Calculated properties

Crystal & Case & Method & Remark & Hf 4f7/2 chemical shift referenced to the substrate's own Hf 4f7/2 line [eV] \\
\hline
amino-functionalized (001) facet of monoclinic-phase HfO$_{2}$, carrying 3.8 NH$_{2}$ bridges and 3.8 OH bridges per nm² & surface Hf atom (bonded to 5 O and N, and to F of the adsorbate; 1.1 Å below the adsorbate-free surface's top heavy atom; Hf-O 2.02 to 2.31 Å, Hf-N 2.23 Å, Hf-adsorbate F 2.01 Å) beside reacted ClF3 (split into ClF (with no bond to the surface) and 2 × F (on Hf)), coverage 0.95 per nm² & HSE06 ΔSCF on r2SCAN+rVV10 geometries & its lab check passed, but had no case like this; the surface is metastable, as it has a lower form; other products may be lower; less sure for a transition metal in a compound & -0.12 \\